According to LAK on r2SCAN geometries, an O atom (bonded to 1 In and 3 Zn; 2.84 Å from the defect) at interstitial H (charge +1; as a hydroxyl; nearest metals Zn at 2.2 Å, Zn at 2.4 Å, Zn at 2.5 Å, Zn at 2.6 Å and Zn at 3.0 Å) in a-InZnO (In:Zn = 1:5) (remark: such values missed their lab check; a learned potential made the glass; includes a lasting rearrangement of the glass) has a ¹⁷O quadrupole coupling C_Q (eQV_zz/h) of -1.69 MHz. At the LAK on r2SCAN geometries level, an O atom (bonded to 1 In, 1 Ga and 2 Zn at 1.91 to 2.33 Å) in non-crystalline In–Ga–Zn oxide with [In]:[Ga]:[Zn] = 2:1:2 (sample 5, generated by quenching, no defect introduced) (remark: such values missed their lab check; a learned potential made the glass) shows a ¹⁷O quadrupole coupling C_Q (eQV_zz/h) of 1.81 MHz. At the LAK on r2SCAN geometries level, a Zn atom (with a share of the trapped electrons; neighbours O at 2.02, 2.06 and 2.10 Å; nearest metal Ga at 2.44 Å; 3.83 Å from the defect) at interstitial H (charge -1; as a hydroxyl; nearest metals Ga at 2.3 Å, Ga at 2.5 Å, Ga at 2.5 Å, Zn at 3.0 Å and Zn at 3.5 Å) in a-GaZnO (Ga:Zn = 1:2) (remark: such values missed their lab check; a learned potential made the glass; metals trap two of the electrons, and in HSE06 such forms are almost never as stable as charge +1) shows a ⁶⁷Zn C_Q of 30.0 MHz and an EFG asymmetry parameter η of 0.40. According to r2SCAN with a full core hole, the O atom (of those within 4 Å) whose 1s level changes most at an O vacancy (charge +2) in amorphous In-Ga-Zn oxide (In:Ga:Zn = 3:2:1) (remark: such values missed their lab check; a learned potential made the glass; some sites aren't minima in HSE06; some sites include a lasting rearrangement of the glass) has a 36-site mean of the normalised first moment M1/M0 of the O K-edge XAS (528–548 eV integration window, 1 eV broadening, calibrated against the measured ZnO peak) of 538.42 eV, a lowest O K-edge XAS centroid among 36 sites (528–548 eV window, 1 eV broadening, aligned to the experimental peak of ZnO) of 538.09 eV, a max E_centroid across 36 sites for O K-edge XAS (528–548 eV, 1 eV broadening, calibrated on the measured ZnO peak) of 538.84 eV, a 1σ spread of the O K-edge absorption centroid over 36 sites of 0.22 eV, a centre of gravity of the oxygen K-edge absorption spectrum in the range 528–548 eV (broadened by 1 eV, calibrated to the experimental ZnO peak), mean for the 4 sites with 2 In and 1 Ga nearest neighbours of 538.34 eV and an E_centroid (O K-edge XAS, 528–548 eV, 1 eV broadening, calibrated to expt. ZnO peak, avg. of the 5 sites bonded to 2 In + 1 Ga + 1 Zn) of 538.40 eV. According to r2SCAN ΔSCF on HSE06 geometries, an Al atom (bonded to 4 O at 1.76 to 1.82 Å; 2.7 Å from the defect's centre; 3.1 Å into the amorphous Al2O3 from the interface) at an O vacancy (charge +2; 4.2 Å into the amorphous Al2O3 from the interface) in a stack of a-ZrO2-coated a-Al2O3 (remark: atoms' shifts narrowly missed their lab check; one small model of the interface; includes a wider rearrangement of the stack; the frozen core made Al's shifts 12% off in test molecules) has an Al 2p core-electron binding energy shift (ΔCEBE), zeroed at the interior average of the amorphous Al2O3 film without the defect of 0.23 eV. According to r2SCAN ΔSCF, an O atom (neighbours Ga at 1.78 Å (which has 4 O), Ga at 1.89 Å (4 O), Zn at 1.93 Å (4 O); 3.51 Å from the defect) at an O vacancy with one H 4.2 Å away (charge -1; as H on metal; the missing O was bonded to 2 In and 1 Zn; the metals nearest to the vacant site are In at 1.6 Å, In at 1.8 Å, Zn at 2.2 Å, Zn at 2.6 Å and In at 3.4 Å) in a-InGaZnO4 at a low density of 5.24 g/cm³ (remark: not checked against measurements; a learned potential made the glass; metals trap two of the electrons, and in HSE06 such forms are almost never as stable as charge +1; without the cell's charged background, about 0.2 eV higher per unit of positive charge) has an O 1s core-level binding energy shift relative to the O average in the defect-free film of -0.08 eV. According to HSE06, an oxygen monovacancy in cassiterite (SnO2) (overall spin moment 1 μB when the defect charge is +1, 0 μB when it is 0) (remark: such values missed their lab check) has a Franck–Condon relaxation energy in charge state +1 after a vertical transition from charge state 0 of 0.94 eV, a S (q = +1, from the q = 0 geometry) of 38, a ħΩ (charge +1, +1/0 configuration coordinate) of 19 meV, a ħΩ (charge 0, +1/0 configuration coordinate) of 20 meV and a FWHM at 0 K of the luminescence from hole capture by a centre of charge 0 of 0.46 eV. According to rev-vdW-DF2, an ordered monolayer of the thiol C4H10S (R-SH → RS* + H*, R = butyl, H* on a surface anion) on bare tetragonal SrTiO3(001), TiO2-ended (3.3 molecules/nm², 1 per cell) (remark: this kind of calculation missed its lab check) has an adlayer thickness from the outermost atom of the uncoated surface to that of the adsorbates, disregarding hydrogen of 5.5 Å. At the RPBE//rev-vdW-DF2 level, SiF4 adsorbed on the Si-terminated Mo5Si3(110) surface (remark: the same calculation in rev-vdW-DF2 missed its lab check) shows an Ead (negative = bound) of 0.09 eV and an E_form (ref. HF(g), SiH4(g), H2(g)) of -4.54 eV. According to r2SCAN on HSE06 geometries, a gallium monovacancy adjacent to a manganese substitutional on gallium in GaN (charge -3, spin 2, about Cs symmetry, nucleus: Ga with 4 N at 1.92 to 1.96 Å, 3.24 Å from the atom with the most spin, mean of 2 alike) (remark: may be spin-contaminated) has a ⁶⁹Ga quadrupole coupling constant of -9.97 MHz and a ∫(ρ↑ − ρ↓) dV over the atom's Voronoi cell of 0.008 electrons. According to rev-vdW-DF2, an ordered monolayer of the alcohol C10H5F17O (R-OH → RO* + H*, R = 1H,1H,2H,2H-perfluorodecyl, H* on a surface anion) on bare (-111)-oriented monoclinic ZrO2 surface (2.25 molecules/nm², 1 per cell) (remark: not checked against measurements) has a ΔE_rxn per molecule (vs uncoated surface + gas, negative if favourable) of -2.14 eV and an area-normalised energy of reaction between the uncoated substrate and the vapour (negative when exothermic) of -4.8 eV/nm². At the r2SCAN level, an O atom (bonded to 3 In; 3.93 Å from the defect) at interstitial H (charge -1; as a hydroxyl; nearest metals In at 2.5 Å, In at 2.5 Å, In at 2.8 Å, In at 3.0 Å and In at 3.3 Å) in a-InGaO (In:Ga = 3:1) (remark: not checked against measurements; a learned potential made the glass; it may ionize in a larger cell; metals trap two of the electrons, and in HSE06 such forms are almost never as stable as charge +1; includes a lasting rearrangement of the glass; without the cell's charged background, about 0.2 eV higher per unit of positive charge; with the core hole its sign may differ) shows an O 1s binding energy shift in the initial-state approximation, relative to the O mean in the pristine film of -0.76 eV and an initial-state ΔBE(O 1s) vs. the same atom without the defect of 0.00 eV.